Simulation summary

DFT (PBEsol) gives a neutral Pb-on-S antisite (PbS) (site 1 of 5) in ordered PbS0.625Se0.375 in Pm, #6 (32-atom cell, from the pure elements) an E_form of 3.17 eV. HSE06 hybrid DFT gives a neutral Zr interstitial (Zr_i) in ZrTi2O6 in C2, #5 (36-atom cell, from the pure elements) (remark: doubtful: it includes the strain energy of another functional's geometry) an E_form of 1.70 eV. DFT (PBEsol) gives a neutral vacancy on the Si sublattice (VSi) in Sc2Co2Si in C2/m, #12 (35-atom cell, from the pure elements) an E_form of 3.67 eV. DFT (PBEsol) gives a neutral Si vacancy (site 3 of 11) in Ge3Si11 in Cm (28-atom cell, Si-rich) an E_form of 2.92 eV.